With r²SCAN, we obtain for tetragonal ordered Mg0.25Zn0.75Se in I-42m (remark: signs depend on the cell's orientation) a piezo coefficient d14 of -1.9 pC/N and a piezo coefficient d36 of -1.8 pC/N.